Computed values

HgBO2 (P-1) was studied in HSE06, where its calculated least direct gap equals 3.36 eV.
Within r2SCAN+U fit to orders, Sr₂Fe₃O₄Cl₂ (I4/mmm) (transition: Curie) is found to have a Curie-Weiss temperature by the fit to orders of -325 K.